## TaGaBa2O6 (space group Fm-3m, #225), with the lattice vectors of Ba2InTaO6
r2SCAN results
remark: doubtful: two programs disagree under PBEsol
static dielectric constant ε0: 458.9

## rhombohedral lanthanum aluminate (space group R-3c, #167)
r2SCAN+D3(BJ)-ATM results
static dielectric constant ε0: 26.2
observed: static permittivity = 23.4 (perovskite, at microwave frequency)

## Mg2Cd3S5 (space group R-3m), +1% biaxial strain in the (10-10) plane
PBEsol results
remark: doubtful
static dielectric constant ε0: 25.1

## NaTaF6 (space group Fm-3m)
PBEsol+D3(BJ)-ATM results
static dielectric constant ε0: 3.9

## lithium hexafluorotitanate (space group P-31m, #162)
PBEsol results
static dielectric constant ε0: 11.4

## GaAl3P2Sb2 (space group Pm, #6)
PBEsol results
remark: doubtful
static dielectric constant ε0: 13.1

## Sc2CuLiSe4 (space group I-42m, #121)
r2SCAN+D3(BJ)-ATM results
static dielectric constant ε0: 8.9

## IrSbP (space group P21/c, #14), -1.5% (001) biaxial strain
PBEsol results
remark: doubtful
static dielectric constant ε0: 26.6